DFT results

## V5W3 (Cmmm)
r2SCAN results
lattice parameter a: 8.460 Å
lattice constant b: 8.800 Å
lattice constant c: 3.063 Å
crystal density: 11.74 g/cc
mean distance to the closest neighbouring atom: 2.611 Å
average nearest-neighbor distance around V (CN = 8): 2.642 Å

## YbSn3 (Pm-3m), (111) slab, 10.7 Å film
r2SCAN results
remark: 4f levels left out
calculated band gap: 0.00 eV